amorphous TiO2 with 4.1×10¹⁴ OH/cm², bis(ethylcyclopentadienyl)ruthenium adsorbed on a full inhibitor layer of bis(dimethylamino)dimethylsilane (bound by SiMe2(NMe2)2 + H* → SiC4H12N* + C2H7N; 2.0 per nm²), surface cell area 1.46 nm²; transition-state theory on rev-vdW-DF2//r2SCAN+rVV10 (remark: not checked against measurements; one patch of a glass that a learned potential made; with estimated vibrations); Arrhenius activation energy for molecular desorption (250 °C) 0.59 eV; lg(k_des/s⁻¹), molecular desorption, T = 150 °C 11.2; lg(k_des/s⁻¹), molecular desorption, T = 250 °C 12.6
clean (0001) surface of ruthenium, tetrakis(dimethylamido)titanium adsorbed, surface cell area 1.01 nm²; transition-state theory on optB88-vdW//r2SCAN+rVV10 (remark: not checked against measurements; crowded by its periodic images); Arrhenius activation energy for molecular desorption (250 °C) 2.97 eV; lg(k_des/s⁻¹), molecular desorption, T = 150 °C -11.5; lg(k_des/s⁻¹), molecular desorption, T = 250 °C -4.8; lg(k_des/s⁻¹), molecular desorption, T = 350 °C -0.2; lg(k_des/s⁻¹), molecular desorption, T = 450 °C 3.1
SiOCH model surface of methylated a-SiO2 (2.8 Si-CH3/nm², 1.4 OH/nm²), chlorotrimethylsilane adsorbed, surface cell area 1.45 nm²; transition-state theory on ωB97M-V//r2SCAN+rVV10 (remark: not checked against measurements; one patch of a glass that a learned potential made; the slab may have a lower form); Arrhenius activation energy for molecular desorption (250 °C) 0.53 eV; lg(k_des/s⁻¹), molecular desorption, T = 150 °C 9.9; lg(k_des/s⁻¹), molecular desorption, T = 250 °C 11.2; lg(k_des/s⁻¹), molecular desorption, T = 350 °C 12.0; lg(k_des/s⁻¹), molecular desorption, T = 450 °C 12.5
amorphous HfO2 with 6.7×10¹⁴ OH/cm², MoCl5 adsorbed on a full inhibitor layer of (dimethylamino)trimethylsilane (bound by SiMe3(NMe2) + H* → SiC3H9* + C2H7N; 2.5 per nm²), less one molecule per cell,, surface cell area 1.19 nm²; transition-state theory on r2SCAN+rVV10 (remark: not checked against measurements; one patch of a glass that a learned potential made; with estimated vibrations); Arrhenius activation energy for molecular desorption (400 °C) 2.17 eV; log10 of the frequency factor for molecular desorption in s⁻¹ at 400 °C 19.1; lg(k_des/s⁻¹), molecular desorption, T = 250 °C -1.9; lg(k_des/s⁻¹), molecular desorption, T = 400 °C 2.8; lg(k_des/s⁻¹), molecular desorption, T = 550 °C 5.7
amorphous Al2O3 with 7.2×10¹⁴ OH/cm², tricarbonyl(trimethylenemethane)ruthenium adsorbed on a full inhibitor layer of bis(dimethylamino)dimethylsilane (bound by SiMe2(NMe2)2 + H* → SiC4H12N* + C2H7N; 1.8 per nm²), less one molecule per cell,, surface cell area 1.11 nm²; transition-state theory on HSE06-D3(BJ)//r2SCAN+rVV10 (remark: not checked against measurements; one patch of a glass that a learned potential made; the slab has a lower form; with estimated vibrations); Arrhenius activation energy for molecular desorption (250 °C) 0.73 eV; lg(k_des/s⁻¹), molecular desorption, T = 150 °C 8.8; lg(k_des/s⁻¹), molecular desorption, T = 250 °C 10.5; lg(k_des/s⁻¹), molecular desorption, T = 350 °C 11.6
clean (110) surface of tungsten, MoF6 adsorbed on a full inhibitor layer of acetylacetone (enol) (bound by Hacac → C5H7O2* + ½ H2; 2.7 per nm²), less one molecule per cell,, surface cell area 1.48 nm²; transition-state theory on optB88-vdW//r2SCAN+rVV10 (remark: not checked against measurements; with estimated vibrations); Arrhenius activation energy for molecular desorption (400 °C) 3.31 eV; lg(k_des/s⁻¹), molecular desorption, T = 250 °C -15.4; lg(k_des/s⁻¹), molecular desorption, T = 400 °C -8.2; lg(k_des/s⁻¹), molecular desorption, T = 550 °C -3.7
bare Mo(110), ethanethiol adsorbed, 1.12 nm² cell; transition-state theory on optB88-vdW//r2SCAN+rVV10 (remark: not checked against measurements); Arrhenius activation energy for molecular desorption (250 °C) 1.60 eV; lg(k_des/s⁻¹), molecular desorption, T = 150 °C -1.7; lg(k_des/s⁻¹), molecular desorption, T = 250 °C 1.9; lg(k_des/s⁻¹), molecular desorption, T = 350 °C 4.4; lg(k_des/s⁻¹), molecular desorption, T = 450 °C 6.1
amorphous Si3N4 surface with 4.3 NH2 nm⁻² and 4.3 NH nm⁻², tricarbonyl(trimethylenemethane)ruthenium adsorbed on a full inhibitor layer of methanesulfonic acid (bound by MeSO3H + NH2* → CH3SO3* + NH3; 3.4 per nm²), less one molecule per cell,, surface cell area 1.16 nm²; transition-state theory on HSE06-D3(BJ)//r2SCAN+rVV10 (remark: not checked against measurements; one patch of a glass that a learned potential made; the slab has a lower form; with estimated vibrations); Arrhenius activation energy for molecular desorption (250 °C) 0.60 eV; lg(k_des/s⁻¹), molecular desorption, T = 150 °C 10.4; lg(k_des/s⁻¹), molecular desorption, T = 250 °C 11.8; lg(k_des/s⁻¹), molecular desorption, T = 350 °C 12.7
a-WO3 with 4.1 OH/nm² (W native oxide model), MoCl5 adsorbed on a full inhibitor layer of butanethiol (bound by BuSH + OH* → C4H9S* + H2O; 4.1 per nm²), less one molecule per cell,, surface cell area 1.46 nm²; transition-state theory on rev-vdW-DF2//r2SCAN+rVV10 (remark: not checked against measurements; one patch of a glass that a learned potential made; with estimated vibrations); Arrhenius activation energy for molecular desorption (400 °C) 1.11 eV; lg(k_des/s⁻¹), molecular desorption, T = 250 °C 6.5; lg(k_des/s⁻¹), molecular desorption, T = 400 °C 9.0; lg(k_des/s⁻¹), molecular desorption, T = 550 °C 10.5
bare TiN(100) slab, RuO4 adsorbed on a full inhibitor layer of benzotriazole (bound by benzotriazole → C6H4N3* + ½ H2; 5.0 per nm²), surface cell area 1.78 nm²; transition-state theory on rev-vdW-DF2//r2SCAN+rVV10 (remark: not checked against measurements; it binds more strongly between the inhibitors; the adsorbed precursor is ionized, so this holds only at about one per cell; with estimated vibrations); Arrhenius activation energy for molecular desorption (250 °C) 0.55 eV; lg(k_des/s⁻¹), molecular desorption, T = 150 °C 8.9; lg(k_des/s⁻¹), molecular desorption, T = 250 °C 10.1; lg(k_des/s⁻¹), molecular desorption, T = 350 °C 11.0
hydroxylated m-ZrO2(-111) slab carrying 4.5 bridging OH per nm², tricarbonyl(trimethylenemethane)ruthenium adsorbed, surface cell area 1.33 nm²; transition-state theory on optB88-vdW//r2SCAN+rVV10 (remark: not checked against measurements); Arrhenius activation energy for molecular desorption (250 °C) 0.69 eV; lg(k_des/s⁻¹), molecular desorption, T = 150 °C 9.1; lg(k_des/s⁻¹), molecular desorption, T = 250 °C 10.7; lg(k_des/s⁻¹), molecular desorption, T = 350 °C 11.8; lg(k_des/s⁻¹), molecular desorption, T = 450 °C 12.5
clean NiSi(010) facet (space group No. 62 in the Pnma setting, shortest lattice vector b), HfCl4 adsorbed on a full inhibitor layer of butanethiol (bound by BuSH → C4H9S* + H*; 4.4 per nm²), less one molecule per cell,, surface cell area 1.13 nm²; transition-state theory on r2SCAN+rVV10 (remark: not checked against measurements; the reference layer relaxed to a lower form; the slab has a lower form; with estimated vibrations); Arrhenius activation energy for molecular desorption (250 °C) 1.33 eV; log10 of the frequency factor for molecular desorption in s⁻¹ at 250 °C 18.0; lg(k_des/s⁻¹), molecular desorption, T = 150 °C 2.1; lg(k_des/s⁻¹), molecular desorption, T = 250 °C 5.2; lg(k_des/s⁻¹), molecular desorption, T = 350 °C 7.2